Simulation summary

At the r²SCAN+rVV10 level, Y4Pd2ZnGa (space group R-3m) shows a N(E) within ~0.2 eV of EF of 0.589 states/eV per atom.

At the r²SCAN level, PbSn4HgSe6 (space group P2/m) shows a cell volume per atom of 27 Å³ per atom.

At the PBEsol level, TaHgCu (space group P4/nmm) shows a calculated energy gap of 0.0 eV.

At the SG4 level, Ta4V5 (space group I4/mmm) shows a N(E) within ~0.2 eV of EF of 1.533 states/eV per atom.